First-principles data

ωB97X-D3(BJ) gives gaseous PdCp⁻ (singlet, rearranged, anion of: (cyclopentadienyl)palladium) a ZPE of 2.189 eV.

ωB97X-D3(BJ) predicts that the transition state for the gas-phase silylation reaction ScCl$_{3}$ + SiH$_{4}$ → Sc(SiH$_{3}$)Cl$_{2}$ + HCl (singlet-state reaction) has an unsigned imaginary frequency ν$_{i}$ of 412 cm⁻¹ and a Hirshfeld charge of the first reactant fragment of 0.02 e.

transition-state theory on r²SCAN+rVV10 gives the reaction Mo(CO)6 → Mo(CO)5* + CO* at a full inhibitor layer of 1,3-dimethylimidazol-2-ylidene (bound by IMe → C5H7N2* + ½ H2; 2.6 per nm²), less one molecule per cell, on clean Mo(110) surface (1.54 nm² slab cell, gas phase at 10 Pa) (remark: not checked against measurements; from a constrained structure, not a true saddle; with estimated vibrations) a common logarithm of the net per-site reaction rate in s⁻¹ at 150 °C, competition from other reactions ignored of 4.2, a common logarithm of the net per-site reaction rate in s⁻¹ at 250 °C, competition from other reactions ignored of 4.2 and a common logarithm of the net per-site reaction rate in s⁻¹ at 350 °C, competition from other reactions ignored of 4.1.

PBEsol ΔSCF on r²SCAN+rVV10 geometries predicts that a Ge atom (bonded to 4 F, and to O of the surface) of intact adsorbed GeF4 on α-Al$_{2}$O$_{3}$ (0001) (hydroxylated, bridging OH: 15.3 nm⁻²) (areal coverage of 0.73 per square nanometer) (remark: not checked against measurements; a 3p hole stands in for the 3d one; less sure, as electrons probably drifted into a level that the hole pulls down) has a Ge 3d5/2 binding energy shift relative to Ge bonded to 4 F in gas-phase GeF$_{4}$ of -3.78 eV.

B3LYP-D4/C-PCM predicts that the third transition state in the aqueous cleavage of the Si-N bond of SiF-NH at a corner of the cage Si4(NH)6, whose other corners bear H (a cluster model of silicon nitride) by OH⁻ (3 further explicit waters, etchant at 1 mol/L, associative path; at this point: Si-N breaks) has a Si–N distance to the leaving group of 2.396 Å and an imag. freq. (abs. value) of 127 cm⁻¹.

r²SCAN+rVV10 gives one Xe atom in phosphosilicate glass with one P to eight Si (modelled as Si32P4O74) (at one cell's lowest site, centred 3.23 Å from the nearest atom of the undisturbed glass, closest contact Xe to O 3.30 Å, at rest) (remark: the glass is a bond-switching model) a highest harmonic frequency of the guest (host atoms fixed) of 70 cm⁻¹, a 2nd highest harmonic vibrational wavenumber of the guest in the rigid glass of 60 cm⁻¹ and a 3rd highest harmonic normal-mode frequency of the gas species with the glass network fixed of 20 cm⁻¹.

r2SCAN meta-GGA gives a zirconium–oxygen divacancy in zircon (ZrSiO$_{4}$) (lowest-energy structure taken separately for each charge) (remark: not checked against measurements) an algebraically smallest eigenvalue of P$_{ij}$, the elastic dipole tensor, in the 0 charge state (positive if the crystal expands) of -5.1 eV, an intermediate principal elastic dipole component, charge 0 (sign convention: positive = expansive) of 8.9 eV and a largest eigenvalue of the defect force-dipole tensor at charge 0 (positive when the defect expands the lattice) of 20.4 eV.

ωB97M-V//ωB97X-D3(BJ) predicts that gas-phase elimination of an atomic oxygen anion from TiOBr⁻ to leave TiBr (remark: not checked against measurements; unsure, as CCSD(T) disagrees) has a 0 K dissociation energy of 6.91 eV.

CCSD(T)//ωB97X-D3(BJ) gives the gas-phase ion-pair formation e⁻ + TiH2F → TiH2⁺ (rearranged) + F⁻ + e⁻ (remark: not checked against measurements) a thermochemical threshold at 0 K of 10.26 eV.

RPBE at r²SCAN's lattice gives a complex of a H interstitial and a Ti-on-Si substitution in 4H-carborundum [#186] (4H polytype, charge -1, Cs symmetry, local vibrational mode: the 2nd highest of 3) a ν$_{harm}$ of 1290 cm⁻¹.

r²SCAN+rVV10 gives RuCpEt(CO)2 adsorbed on amorphous Si3N4 with 4.3 NH2 and 4.3 NH per nm² (coverage 0.86 per nm², intact) (remark: one small patch, and a learned potential made the glass; the surface is metastable, as it has a lower form; at best metastable, as a reacted form is lower in r2SCAN+rVV10) a Bader charge on the adsorbate (net, positive for electron loss) of -0.03 e and an adsorption-induced vacuum level shift of 0.56 eV.

HSE06 hybrid DFT gives Li$_{2}$Pt [#191] (remark: not checked against measurements; the lattice has imaginary phonons at 295 K in one or more functionals) a resistivity–mean free path product for transport along a, constant-λ approximation of 25.6 ×10⁻¹⁶ Ω m², a c-axis ρ₀λ figure of merit in the constant-mean-free-path approximation of 6.80 ×10⁻¹⁶ Ω m² and a directionally averaged resistivity–mean free path product, constant-λ approximation of 13.3 ×10⁻¹⁶ Ω m².